D022 TaNi₃ by DFT-HSE06 (remark: not checked against measurements) => total Fermi surface area, summed over both spins 22.8 Å⁻², average carrier speed at the Fermi level 6.86 ×10⁵ m/s, g(E_F), electronic density of states per atom at the Fermi level 0.271 states/(eV atom)
[CoF₃(OH)]2- in aqueous media, tetrahedral, quartet by ωB97M-V/SMD//B3LYP-D4 with no outer waters => intrinsic atomic orbital (IAO) charge of the Co atom 1.42 e, mean q_IAO per F ligand -0.87 e, q_IAO(OH ligand) -0.82 e, most positive IAO partial charge among the hydrogen atoms 0.363 e, spin density condensed to the cobalt atom 2.77
amorphous InGaZnO4 of low density (5.53 g/cm³), O atom (bonded to 2 In and 1 Zn at 1.89 to 2.11 Å), defect-free, quenched sample 8 by r²SCAN with semicore states (remark: such values missed their lab check; a learned potential made the glass) => ¹⁷O quadrupolar coupling constant C_Q 4.11 MHz
Hf₀.₅Zr₀.₅O₂:Ti (9.38 cat%) in the monoclinic P21/c phase, 0 GPa, Zr₁₅Hf₁₄Ti₃O₆₄ quasirandom supercell, single configuration by DFT (LDA) (remark: not checked against measurements) => calculated bandgap energy (counting any defect levels) 3.00 eV
conversion of Al(N(CH₃)₂)F₂(ad) to Al(N(CH₃)₂)F(ad) + F(ad) on the mixed Al/Rh termination of RhAl(110) by r²SCAN+rVV10//rev-vdW-DF2 (remark: this method puts whole depositions too far uphill) => surface reaction energy ΔE, each adsorbate in its own cell 0.75 eV
aqueous conversion of [Si(C3H5O3)(OH)3] (tetrahedral, singlet, ligand bound by 1 alcohol O, protonated at carboxyl O) to [Si(C3H4O3)(OH)2] (tetrahedral, singlet, ligand bound by 1 alcohol O and 1 carboxyl O), balanced by liquid water; ligand, in any protonation state: L-lactate by r²SCAN-D4/SMD//B3LYP-D4 with no outer waters (remark: not checked against measurements) => standard Gibbs free energy change at 25 °C 7.3 kJ/mol
substitutional B atom in the top layer of Cu(110) by r²SCAN+rVV10 on rescaled rev-vdW-DF2 geometries (remark: the same calculation in rev-vdW-DF2 missed its lab check on pure metals) => formation energy of substitutional B at the Cu site relative to BH₃(g) − 3/2 H₂(g) and Cu(s) -0.06 eV
N-decorated O vacancy near the interface of amorphous Al₂O₃ on amorphous InGaZnO₄, 2.4 Å deep in a-InGaZnO₄, measured from interface 1 by DFT-HSE06 (remark: one site in one model) => net spin magnetic moment in charge state +1 0.00 μ_B, minimum bond length at the N atom (N–O bond), charge state +1 1.467 angstrom, intrinsic atomic orbital charge, N atom, q = +1 -0.66 e
the reaction CH3C(CH2)NCHC* → CH2C(CH2)NCHC* + H* on Ni-terminated δ-Ni2Si(100) (axes b < a < c) by rev-vdW-DF2 (remark: the surface itself rearranges) => C-H separation at the saddle point for the dissociating bond 1.64 angstrom, rigid-slab imaginary frequency at the first-order saddle point, given as a positive number 931 cm⁻¹, net QTAIM charge on the adsorbate in the transition state -1.70 e, ΔE_ZPE‡ for the forward reaction -0.15 eV
4H-silicon carbide, substitutional Cu on the Si site, 4H polytype, charge -1, spin 1, on the hexagonal site of Si, about C3v symmetry, nucleus: Si with 4 C at 1.82 to 1.90 Å, 3.04 Å from the atom with the most spin, mean of 3 alike by PBEsol on HSE06 geometries (remark: not fully relaxed) => net spin within the atom's Voronoi cell 0.009 electrons
bare TiN(100) surface, reaction SiMe3Cl → SiMe3* + Cl* (dissociative adsorption), surface cell area 1.16 nm² by r²SCAN+rVV10 => ZPE correction to the reaction energy, separated reactants → product -0.03 eV
nitrided SiO₂/4H-SiC (polar faces), Si atom (bonded to 3 C at 1.81 to 1.82 Å; 0.0 Å from the defect's centre; 1.1 Å into the 4H-SiC from the interface at the Si face (0001) of 4H-SiC) at a Si dangling bond (backed by three C) (charge +1; 1.1 Å into the 4H-SiC from the interface at the Si face (0001) of 4H-SiC) in a stack by DFT-HSE06 (remark: one small model of the interface) => ground-state intrinsic atomic orbital (IAO) charge on the silicon atom 1.19 e